Computed values

[r²SCAN+rVV10] Heusler FeCo2Ge (Fm-3m), Pb substituting for Co, 1 in 16: D(E) averaged from about 0.4 eV below to about 0.4 eV above E_F = 0.493 states/eV per atom, spin polarization P close to the Fermi level = -44.30 %, total spin magnetic moment of the cell = 48.48 μ_B, largest local magnetic moment (spin contribution) = 3.199 μ_B